Q: What does r2SCAN on r2SCAN+rVV10 geometries give for a surface Ni atom (bonded to 6 Al and 4 Ni, and to Si of the adsorbate; 0.1 Å below the adsorbate-free surface's top heavy atom) beside reacted SiBr4 (split into Br3Si (on Al and Ni) and Br (on Al and Ni)) on bare NiAl(110) (coverage 1.08 per nm²) (remark: other products may be lower)?
A: The Q_Bader of Ni (ground state) is -1.87 e and the Bader charge on core-ionised Ni, counting the hole's positive charge is -1.07 e.

Q: What does r2SCAN on r2SCAN+rVV10 geometries give for a surface Ni atom (bonded to 4 Si, and to N and Co of the adsorbate; level with the adsorbate-free surface's top heavy atom) beside intact adsorbed Co(CO)3(NO) on pristine (010) facet of Pnma NiSi (smallest lattice constant b) (θ = 0.89 nm⁻²) (remark: the thin slab distorts; the surface is metastable, as it has a lower form; partly dissociated, with a bond stretched by over 18%; a bond of the surface opens)?
A: The Q_Bader of Ni (ground state) is -0.28 e and the Bader charge on core-ionised Ni, counting the hole's positive charge is 0.06 e.